| Formula | System | Functional | Remark | Result |
|---|---|---|---|---|
| SiGe (F-43m) with Bi replacing 0.926% of the Si atoms (2.2×10²⁰ cm⁻³) | chemically ordered alloy, periodic neutral impurities, r2SCAN lattice of the undoped host, spin-orbit coupling neglected | LAK on r2SCAN geometries | the same calculation in HSE06 missed its lab check | optical effective mass (undoped host with as many electrons in rigid bands) 0.319 m_e; unscreened plasma energy (undoped host with as many electrons in rigid bands) 0.968 eV |
| 2H-MoSe$_2$ (P63/mmc) containing 2.0×10²¹ cm⁻³ substitutional As_Se defects (6.25% of Se sites) | layered bulk crystal, periodic neutral dopants, pristine r2SCAN+rVV10 cell, no SOC | TASK on r2SCAN+rVV10 geometries | the same calculation in HSE06 missed its lab check; the sampled k-points may miss some valleys | optical effective mass (undoped host with as many holes in jellium) 1.03 m_e; unscreened plasma energy (undoped host with as many holes in jellium) 1.64 eV |
| 3C-SiC (F-43m) with Bi on 3.7% of the C sites (1.8×10²¹ cm⁻³) | periodic array of neutral dopants, at the undoped r2SCAN lattice, no spin-orbit coupling | HSE06 on r2SCAN geometries | this method missed its lab check | optical effective mass (undoped host with as many electrons in rigid bands) 0.371 m_e; unscreened plasma energy (undoped host with as many electrons in rigid bands) 2.58 eV |
| SiGe (F-43m) with Al on 3.12% of the Si sites (7.3×10²⁰ cm⁻³) | ordered alloy, periodic array of neutral dopants, at the undoped r2SCAN lattice, no spin-orbit coupling | TASK on r2SCAN geometries | the same calculation in HSE06 missed its lab check | optical effective mass (undoped host with as many holes in rigid bands) 0.293 m_e; unscreened plasma energy (undoped host with as many holes in rigid bands) 1.86 eV |